## model SiOCH: methylated a-SiO2, 2.8 Si-CH3 nm⁻², 1.4 OH nm⁻², reaction O-H* + Ru(EtCp)2 → O-Ru(EtCp)* + EtCpH (Ru(EtCp)2 = bis(ethylcyclopentadienyl)ruthenium) at a full inhibitor layer of butanoic acid (bound by nPrCOOH + OH* → C4H7O2* + H2O; 0.7 per nm²), 1.45 nm² periodic slab model
optB88-vdW//r2SCAN+rVV10 results
remark: not checked against measurements; one patch of a glass that a learned potential made; the slab may have a lower form
energy of the transition state with respect to the separated reactants: 1.35 eV
surface reaction barrier starting from the adsorbed state: 2.27 eV
change in transition-state energy due to the inhibitor (inhibited − uninhibited, most favorable site on each): 0.54 eV
ΔE_rxn (separated reactants → adsorbed products): 0.59 eV
reaction energy to the fully separated products, referenced to the separated reactants: 2.16 eV

## the reaction CH3C(CH)CHC(CH2)CH3* → CH3C(C)CHC(CH2)CH3* + H* on Ru(0001)
harmonic transition-state theory on rev-vdW-DF2 results
remark: this method missed its lab check on barriers
base-10 logarithm of the forward reaction rate constant in s⁻¹ at 200 °C: 12.1
base-10 logarithm of the forward reaction rate constant in s⁻¹ at 300 °C: 12.3
base-10 logarithm of the forward reaction rate constant in s⁻¹ at 400 °C: 12.5
log10 of the site-normalized backward rate constant in s⁻¹ at unit coverages, 300 °C: 7.8

## oxygen vacancy containing a single hydrogen atom, amorphous InGaZnO4, 270 K/ps cooling, averaged over sites, Fermi level at EC, chemical potentials from ½O2 and ½H2
HSE06 (relaxed in HSE06) results
remark: a learned potential made the glass; not checked against measurements
formation energy at charge +1: 3.16 eV

## titanium at the Σ7 (321)[-111] symmetric tilt grain boundary in fcc copper, replacing the least crowded copper atom, one solute atom for every 0.96 nm²
DFT-r2SCAN results
remark: this method missed its lab check
E_seg vs. substitutional solute in bulk Cu (E_seg < 0: segregation favored): -0.58 eV

## CoSi2 (space group Fm-3m), free-standing 1.84 nm thick (111) film, 18 atomic layers, both faces Si-terminated and cut 0.77 Å above the next Co layer, 300 K, current along [1-21]
RPBE on rescaled r2SCAN geometries results
remark: not checked against measurements
ballistic electrical conductance per unit transverse length: 19.1 G₀/nm
ballistic electrical conductance divided by cross-section area: 0.795 ×10¹⁵ S/m²
specific ballistic conductance (G/A) divided by its bulk value: 0.997
bulk-normalized conductivity (CRTA, same τ as bulk): 0.759

## tetragonal (P42/nmc) HfO2, clamped to the polar phase's (011) plane at -1% biaxial strain, in its own lowest orientation
DFT-r2SCAN results
remark: not checked against measurements; the tetragonal cell is distorted, and is tetragonal only on average
shortest pseudocubic lattice parameter: 5.104 Å
intermediate pseudocubic lattice parameter: 5.104 Å
longest cell edge in the pseudocubic setting: 5.194 Å

## neutral Ca atom interacting with a neutral Zn atom in vacuum, different orbitals for different spins, lowest state found
scalar-relativistic CCSD(T) results
remark: unlike r2SCAN's
number of unpaired electrons (nα − nβ) at r = 2.2 Å: 0.00
number of unpaired electrons (nα − nβ) at r = 2.4 Å: 0.00

## Si, substitutional As dopant neighboring the N interstitial, charge 0, atom: N with 3 Si at 1.71 to 1.80 Å, part of the defect
HSE06 ΔSCF on r2SCAN geometries results
remark: such values missed their lab check; one k-point can split like atoms by about 0.3 eV
N 1s core-level binding energy shift relative to substitutional N on the Si site in charge state -1: -0.65 eV

## amorphous Al2O3 film surface with an areal OH density of 7.2/nm², reaction O-H* + Ru(EtCp)2 → O-Ru(EtCp)* + EtCpH (Ru(EtCp)2 = bis(ethylcyclopentadienyl)ruthenium) at a full inhibitor layer of aniline (bound by aniline + OH* → C6H6N* + H2O; 4.5 per nm²), less one molecule per cell,, 1.11 nm² slab cell, gas phase at 10 Pa
transition-state theory on HSE06-D3(BJ)//r2SCAN+rVV10 results
remark: not checked against measurements; a surface atom is drawn up, over an unknown barrier; crowded by its periodic images; from a constrained structure, not a true saddle; one patch of a glass that a learned potential made; the final products' energy is unknown; the slab has a lower form; with estimated vibrations
log10 of net reaction events per site per second at 150 °C, disregarding competing reactions: -53.8
log10 of net reaction events per site per second at 250 °C, disregarding competing reactions: -44.0
log10 of net reaction events per site per second at 350 °C, disregarding competing reactions: -37.3

## the aqueous conversion of [Cu(C3H2O4)(H2O)2]⁻ (T-shaped, singlet, ligand bound by 1 carboxyl O) to [Cu(C3H3O4)(OH)]⁻ (linear, singlet, ligand bound by 1 carboxyl O, protonated at carboxyl O), balanced by liquid water; ligand, in any protonation state: malonate
r2SCAN-D4/SMD//B3LYP-D4 with no outer waters results
remark: not checked against measurements
standard Gibbs energy change (ΔG°, 25 °C): -8.8 kJ/mol

## initially bare Mo(110), after adsorbing 4.8 S per nm², reaction 1/2 S2(g) → S(surface), 0.84 nm² cell
r2SCAN+rVV10 results
remark: this method missed its lab check
integral reaction energy at this coverage, averaged from zero coverage: -3.99 eV
mean energy change of the reaction on going from 3.6 nm⁻² to this coverage: -3.59 eV

## the reaction Rh(Me-amd)(CO)2* → Rh(CH3NC(CH3)NCH2)(CO)2* + H* on Al/Rh-terminated RhAl(110), Me-amd: N,N'-dimethylacetamidinate
harmonic transition-state theory on r2SCAN+rVV10//rev-vdW-DF2 results
remark: the same calculation in rev-vdW-DF2 missed its lab check on barriers
base-10 logarithm of the forward reaction rate constant in s⁻¹ at 200 °C: 5.7
base-10 logarithm of the forward reaction rate constant in s⁻¹ at 300 °C: 7.2
base-10 logarithm of the forward reaction rate constant in s⁻¹ at 400 °C: 8.3
log10 of the site-normalized backward rate constant in s⁻¹ at unit coverages, 300 °C: 4.1
log10 γ at 300 °C, γ = reaction probability per gas-surface collision: 0.0

## beta-Si3N4, Si vacancy, charge -3, spin 1/2, about Cs symmetry, nucleus: Si with 4 N at 1.65 to 1.78 Å, part of the defect, 1.65 Å from the atom with the most spin
DD-PBE0 on HSE06 geometries results
spin density integrated over the atom's Voronoi cell: 0.006 electrons

## hydroxylated rutile SnO2(110), with 4.7 terminal OH and 4.7 bridging OH per nm², after adsorbing 0.8 HF per nm², in-plane supercell area: 1.29 nm2
r2SCAN+rVV10 results
remark: sensitive to the slab's thickness
Q_Bader (mean) of added F bound to 1 Sn: -0.77 e
average F–Sn bond length of added F bonded to 1 Sn: 1.979 Å

## perovskite BaTiO3:Ca (6 Ca_Ba per 8 f.u.), single SQS cell, stress σ = 0, SG P42mc, pseudocubic setting with a ≤ b ≤ c
DFT-PBEsol results
remark: not checked against measurements
a-axis lattice constant: 3.846 Å
b-axis length: 3.846 Å
unit cell parameter c: 3.910 Å
V per formula unit: 57.82 Å^3

## amorphous In-Ga-Zn oxide (In:Ga:Zn = 2:1:2), Zn atom (bonded to 4 O; 3.47 Å from the defect) at an O vacancy holding two H (charge 0; as two H on metals; the missing O was bonded to 2 In and 2 Zn; nearest metals In at 2.2 Å, In at 2.2 Å, Zn at 2.6 Å, Zn at 3.1 Å and In at 3.7 Å)
LAK on r2SCAN geometries results
remark: such values missed their lab check; a learned potential made the glass
⁶⁷Zn quadrupolar coupling constant C_Q: -23.3 MHz

## aqueous cleavage of the Ti-N bond of Ti(OH)3-NHTi(OH)3 (a cluster model of the oxidised surface of a nitride of Ti) by water (helped by NH3), 3 more waters included explicitly, 1 mol dm⁻³ etchant, proceeds by hydrolysis
r2SCAN-D4/SMD//B3LYP-D4 results
remark: this method missed its lab check; the change with temperature is unreliable; the metal has fewer neighbors than in many solids, so may react far more easily than its film; the metal may hold too few waters; ωB97M-V's barriers on metals are below measured ones; forms with a further bridge, which can be much lower, were left out
decadic logarithm of the Eyring–Polanyi rate per bond in s⁻¹ at 80 °C with etchant at 1 mol dm⁻³: 9.6

## ferroelectric orthorhombic phase of ZrO2 with 12.5% Ge on cation sites, the dopants filling neighbouring cation layers perpendicular to [100] one after another, stress-free Zr28Ge4O64 supercell, lowest-barrier unconstrained polarization reversal pathway found in 32 f.u.
DFT-PBEsol results
remark: not checked against measurements
polarization reversal barrier: 13.7 meV per formula unit